Calculations on monolayer Ga₂Se₃ in the α-In₂Se₃ structure (at -1% biaxial strain, in a form that is polar, but stacked as AbBaC, on the polar form's lattice) with r2SCAN meta-GGA (remark: not checked against measurements) yield an energy relative to the polar phase of 9.44 meV per 5-atom cell.
With DFT (PBEsol), we obtain for monolayer Ga₂S₃ in the α-In₂Se₃ structure (in a form that is polar, but stacked as AbBaC, on the polar form's lattice) (remark: not checked against measurements) an energy relative to the polar phase of 7.15 meV per 5-atom cell.
With r2SCAN+rVV10, we obtain for ML α-In₂Se₃ (at -4% biaxial strain, in a form with sixfold metals and the middle anion moved towards a lower metal, on the polar form's lattice) (remark: not checked against measurements) an energy relative to the polar phase of -91.03 meV per 5-atom cell.
With r2SCAN meta-GGA, we obtain for an α-In2Se3-type monolayer of In2S3 (at +1% biaxial strain, in a form that is polar, but stacked as AbBaC, on the polar form's lattice) (remark: not checked against measurements) an energy relative to the polar phase of 3.83 meV per 5-atom cell.